DFT results

TaSi2 (space group P6_222), rhodium diffusion via vacancies, occupying the Ta lattice site, associated with a missing Ta atom by optB86b-vdW on r²SCAN geometries (remark: not checked against measurements) => impurity–vacancy binding energy (positive if attractive) 0.24 eV